{"formula": "gas-phase ion-pair formation e⁻ + (SiMeCl2)2 → CH3SiCl2SiCl2⁻ + CH3⁺ + e⁻", "case": "parent molecule: 1,1,2,2-tetrachloro-1,2-dimethyldisilane", "xc": "PBE0-D3(BJ)//ωB97X-D3(BJ)", "remark": "not checked against measurements", "thermochemical threshold energy at 0 K [eV]": 10.95}
{"formula": "process IrI(CO)3(g) + e⁻ → Ir(CO)3(g) + I⁺(g) + 2e⁻", "xc": "r2SCAN-D4//ωB97X-D3(BJ)", "remark": "not checked against measurements; includes a large, rough spin-orbit shift", "thermochemical threshold energy at 0 K [eV]": 13.30}
{"formula": "gas-phase electron-impact dissociative ionization e + Rh(NH2)(OAc)2 → Rh(NH2)(OAc)⁺ + OAc + 2e", "xc": "r2SCAN-D4//ωB97X-D3(BJ)", "remark": "not checked against measurements", "thermochemical threshold energy at 0 K [eV]": 10.94}
{"formula": "Ru(OH)3⁻ + OH channel of dissociative attachment to Ru(OH)4 in the gas phase", "xc": "CCSD(T)//ωB97X-D3(BJ)", "remark": "not checked against measurements; a ground state's spin is unsure", "thermochemical threshold energy at 0 K [eV]": 1.38}
{"formula": "gas-phase dissociative electron attachment e⁻ + 1,3-C4F6 → CF2CFCCF2 + F⁻", "case": "parent molecule: hexafluoro-1,3-butadiene", "xc": "ωB97M-V//ωB97X-D3(BJ)", "remark": "not checked against measurements", "thermochemical threshold energy at 0 K [eV]": 1.29}
{"formula": "fragmentation of gaseous TiCl3(OAc) into TiCl3 and OAc⁻ upon electron capture", "xc": "B2GP-PLYP-D3(BJ)//ωB97X-D3(BJ)", "remark": "not checked against measurements", "thermochemical threshold energy at 0 K [eV]": 1.05}
{"formula": "gas-phase reaction e + LaH2(NH2) → NH2⁺ + LaH2 + 2e", "xc": "PBE0-D3(BJ)//ωB97X-D3(BJ)", "remark": "not checked against measurements", "thermochemical threshold energy at 0 K [eV]": 15.15}
{"formula": "gas-phase dissociative ionization e⁻ + BHMeCl → BHMe + Cl⁺ + 2 e⁻", "xc": "ωB97M-V//ωB97X-D3(BJ)", "remark": "not checked against measurements", "thermochemical threshold energy at 0 K [eV]": 18.41}
{"formula": "the gas-phase dissociative ionization e⁻ + CuCl(CNMe) → CuCl⁺ + CNMe + 2 e⁻", "case": "CNMe: methyl isocyanide", "xc": "CCSD(T)//ωB97X-D3(BJ)", "remark": "not checked against measurements", "thermochemical threshold energy at 0 K [eV]": 12.57}
{"formula": "EI fragmentation RhBr + e⁻ → Br⁺ + Rh + 2e⁻ in the gas phase", "xc": "B2GP-PLYP-D3(BJ)//ωB97X-D3(BJ)", "remark": "not checked against measurements; includes a large, rough spin-orbit shift; a ground state's spin is unsure; an atom's spin-orbit lowering may be too small", "thermochemical threshold energy at 0 K [eV]": 14.73}
{"formula": "gas-phase dissociative ionization e⁻ + SnMe(OMe)3 → SnMe(OMe)2⁺ + OCH3 + 2 e⁻", "xc": "PBE0-D3(BJ)//ωB97X-D3(BJ)", "remark": "not checked against measurements", "thermochemical threshold energy at 0 K [eV]": 10.06}
{"formula": "process AsOBr3(g) + e⁻ → AsBr3(g) + O⁺(g) + 2e⁻", "xc": "r2SCAN-D4//ωB97X-D3(BJ)", "remark": "not checked against measurements", "thermochemical threshold energy at 0 K [eV]": 16.82}
{"formula": "gas-phase dissociative electron attachment e⁻ + TiCl(OMe)2 → Ti(OMe)2 + Cl⁻", "xc": "ωB97M-V//ωB97X-D3(BJ)", "remark": "not checked against measurements", "thermochemical threshold energy at 0 K [eV]": 1.31}
{"formula": "gas-phase dissociative electron attachment e⁻ + CF2=CFCH=CH2 → C2F3 + C2H3⁻", "case": "parent molecule: 1,1,2-trifluoro-1,3-butadiene", "xc": "r2SCAN-D4//ωB97X-D3(BJ)", "remark": "not checked against measurements", "thermochemical threshold energy at 0 K [eV]": 4.60}
{"formula": "gas-phase dissociative electron attachment e⁻ + BH3(OMe2) → BH2(OMe2) + H⁻", "xc": "PBE0-D3(BJ)//ωB97X-D3(BJ)", "remark": "not checked against measurements", "thermochemical threshold energy at 0 K [eV]": 3.59}
{"formula": "gas-phase dissociative ionization e⁻ + SiCl(NHMe) → SiCl⁺ + NHMe + 2 e⁻", "xc": "CCSD(T)//ωB97X-D3(BJ)", "remark": "not checked against measurements", "thermochemical threshold energy at 0 K [eV]": 11.61}
{"formula": "dipolar dissociation (DD) channel e⁻ + GaF2Cl → F⁻ + [GaFCl]⁺ + e⁻ (gas phase)", "xc": "CCSD(T)//ωB97X-D3(BJ)", "remark": "not checked against measurements", "thermochemical threshold energy at 0 K [eV]": 10.55}
{"formula": "the gas-phase dissociative ionization e⁻ + SiCpH2 → SiH2⁺ + Cp + 2 e⁻", "xc": "B2GP-PLYP-D3(BJ)//ωB97X-D3(BJ)", "remark": "not checked against measurements", "thermochemical threshold energy at 0 K [eV]": 11.03}
{"formula": "ionizing electron collision that splits a free TiBr molecule to give Br + Ti⁺ + 2e", "xc": "ωB97M-V//ωB97X-D3(BJ)", "remark": "not checked against measurements; unsure, as CCSD(T) disagrees; includes a large, rough spin-orbit shift", "thermochemical threshold energy at 0 K [eV]": 10.21}
{"formula": "the gas-phase ion-pair formation e⁻ + Co(CO)(NO)(SMe2) → Co(CO)(SMe2)⁺ + NO⁻ + e⁻", "xc": "ωB97M-V//ωB97X-D3(BJ)", "remark": "not checked against measurements; spin-contaminated", "thermochemical threshold energy at 0 K [eV]": 7.22}
{"formula": "gas-phase dissociative electron attachment e⁻ + nPrNH2 → nPr⁻ + NH2", "case": "parent molecule: propylamine", "xc": "ωB97M-V//ωB97X-D3(BJ)", "remark": "not checked against measurements", "thermochemical threshold energy at 0 K [eV]": 3.68}
{"formula": "gas-phase dissociative electron attachment e⁻ + IrCp(PMe3) → IrCp⁻ + PMe3", "xc": "PBE0-D3(BJ)//ωB97X-D3(BJ)", "remark": "not checked against measurements", "thermochemical threshold energy at 0 K [eV]": 1.90}
{"formula": "the gas-phase ion-pair formation e⁻ + InH2Cl → InH2⁺ + Cl⁻ + e⁻", "xc": "PBE0-D3(BJ)//ωB97X-D3(BJ)", "remark": "not checked against measurements", "thermochemical threshold energy at 0 K [eV]": 7.33}
{"formula": "gas-phase ion-pair formation e⁻ + i-Si4H10 → SiH(SiH3)2⁻ + SiH3⁺ + e⁻", "xc": "B2GP-PLYP-D3(BJ)//ωB97X-D3(BJ)", "remark": "not checked against measurements", "thermochemical threshold energy at 0 K [eV]": 9.09}